Calculated properties

We ran r2SCAN on TaFeB (No. 189) and found that its B0 is 264 GPa.
We ran r2SCAN+rVV10 on Y4GeTe3 (No. 65) and found that its B0 is 67 GPa.
When V5Mn4Fe (No. 123) is calculated with r2SCAN, the B0 is 96 GPa.
We ran r2SCAN on CuMn5S8 (No. 216) and found that its B0 is 77 GPa.